Computed values

[DFT-HSE06] Zn3Cd3S4Se2 (space group P1): heat of formation = -0.80 eV per atom
[r2SCAN+SOC] TiTaSi (space group P4/nmm) (remark: doubtful: it includes the strain energy of another functional's geometry): heat of formation = -0.61 eV per atom
[MACE-MPA-0 (machine-learned potential)] Ga3P2As (space group C2/m): heat of formation = -0.26 eV per atom
[DFT-r2SCAN] B2PSb (space group R3m, No. 160): heat of formation = 0.08 eV per atom
[DFT-r2SCAN] CuYSrSeTe2 (space group Cmcm, No. 63): heat of formation = -1.55 eV per atom
[DFT-r2SCAN] Ba3Sr3Ca (space group P63/m): heat of formation = 0.02 eV per atom
[DFT-PBEsol] Pb6SSe3Te2 (space group C2/m, No. 12): heat of formation = -0.47 eV per atom
[DFT-r2SCAN] PtLa2As2 (space group P6_3/mmc, No. 194): heat of formation = -1.62 eV per atom
[r2SCAN+rVV10] ordered Hf0.5Ti0.5S2 (space group C2/m, No. 12): heat of formation = -1.72 eV per atom
[r2SCAN+D3(BJ)] Pt4SnSe10 (space group P-3m1, No. 164): heat of formation = -0.44 eV per atom
[r2SCAN+D3(BJ)] Cs2MoOBr5 (space group I4mm) (remark: doubtful: it includes the strain energy of another functional's geometry): heat of formation = -1.71 eV per atom
[r2SCAN+D3(BJ)] SnSbSe3 (space group R-3, No. 148): heat of formation = -0.27 eV per atom
[MACE-MPA-0 (machine-learned potential)] Co2PtSi2 (space group P4/mbm): heat of formation = -0.48 eV per atom
[DFT-r2SCAN] Al4N3P (space group Pm, No. 6): heat of formation = -1.20 eV per atom
[DFT-PBEsol] Y2FeGa6 (space group Fm-3m): heat of formation = -0.56 eV per atom
[PET-OMat-S (machine-learned potential)] Al5NiRu4 (space group C2/m, No. 12): heat of formation = -0.68 eV per atom
[WC] Pd2AuCu2 (space group C2/m) (remark: doubtful: it includes the strain energy of another functional's geometry): heat of formation = -0.08 eV per atom
[DFT-r2SCAN] CuSnSbSe3 (space group P21/m) (remark: doubtful: it includes the strain energy of another functional's geometry): heat of formation = -0.25 eV per atom
[PET-OMat-S (machine-learned potential)] VMoRu (space group P4/nmm): heat of formation = -0.10 eV per atom
[DFT-HSE06] W2MoO8 (space group Amm2, No. 38): heat of formation = -1.95 eV per atom
[BEEF-vdW] Sc4AsTe4 (space group I4/m, No. 87): heat of formation = -1.16 eV per atom
[DFT-PBEsol] PdMoTiZr (space group F-43m, No. 216): heat of formation = -0.36 eV per atom
[MS1] Bi4Sr4K2RbCs (space group I4mm, No. 107) (remark: doubtful: it includes the strain energy of another functional's geometry): heat of formation = -0.70 eV per atom
[DFT-HSE06] Au6SrSi (space group R-3m, No. 166) (remark: doubtful: it includes the strain energy of another functional's geometry): heat of formation = -0.26 eV per atom